Simulation summary

HISS + transition-state theory with a kT/h prefactor gives a Ga dangling bond (backed by two As and one O) near the interface of Al2O3 on Ga-terminated GaAs(001) (0.5 Å into the GaAs from interface 2, the lower cation-terminated (001) face of GaAs against Al2O3, total charge +1, reaction: Ga-H + H on an anion → bare Ga + H2) (remark: one path at one site in one model; not checked against measurements) a lg(k_f/s⁻¹), ZPE-corrected, at 125 °C of 1.6, a lg(k_f/s⁻¹), ZPE-corrected, at 400 °C of 6.4, a log10 of the reverse-reaction rate per second with zero-point vibrational energy correction, 125 °C of 9.8 and a log10 of the reverse-reaction rate per second with zero-point vibrational energy correction, 400 °C of 11.3.
r2SCAN+rVV10//rev-vdW-DF2 predicts that the decomposition of surface-bound MoF6 to surface-bound MoF5 and F on Mo(110) with 10.7 coadsorbed NH per nm² (1.12 nm² surface supercell) (remark: the same calculation in rev-vdW-DF2 missed its lab check on clean surfaces' barriers; DFT didn't follow the whole path) has a forward activation barrier from the adsorbed reactant of 0.74 eV.
r2SCAN-D4/SMD//B3LYP-D4 gives the wet-etch step in which HCl in water breaks the W-O bond of the WO3 cluster model WO2(OH)-OWO2OH (3 additional explicit water molecules, 1 M preassociated etchant, incoming ligand binds to the metal first) (remark: this method missed its lab check; no saddle was found, so a constrained structure stands in for it; in ωB97M-V/SMD it lies below a neighboring minimum, so is no barrier from that side; includes the metal's uptake of water; the metal may hold too few waters; forms with a further bridge, which can be much lower, were left out) a free energy of the third transition state (W-O bond breaking) with respect to the isolated reactants at 25 °C of 8.6 kJ/mol.
one-shot HSE06 on r2SCAN+rVV10 orbitals and geometries predicts that bulk antipolar orthorhombic (Pbca) Hf0.5Zr0.5O2 (remark: not checked against measurements) has an E − E(bulk monoclinic P21/c) of 54.8 meV per cation.